Simulation summary

Ge3SbN3S3 in P63, #173 was studied in r2SCAN+rVV10, where its density equals 4.23 g/cm³, its energy above competing phases equals 86 meV/atom and its cohesive energy equals 4.04 eV/atom.
Within r2SCAN, LaYO2(O2) in Cm is found to have a net moment of 0.00 μB per atom.
Within r2SCAN, Ca6Ni16Si7 in Fm-3m, #225 is found to have a bulk modulus of 129 GPa.
BiTa8Nb7O40 in Cm, #8 was studied in r2SCANh, where its calculated band gap with spin-orbit coupling equals 3.49 eV, its density equals 4.89 g/cm³ and its energy above competing phases equals 121 meV/atom.
Within r2SCAN, Li3Mg22ZrGe13 in R3 is found to have a shear modulus of 40 GPa and a Young's modulus of 95 GPa.
Within r2SCAN, Zr2GeO6 in C2/c, #15 is found to have a volume of 10.9 Å³ per atom.
Within r2SCAN+rVV10, RuOsTe4 in P21212, #18 is found to have a volume of 22.9 Å³ per atom.
Within r2SCAN+rVV10, Sb4TeSe5 in P21/c, #14 is found to have a net moment of 0.00 μB per atom.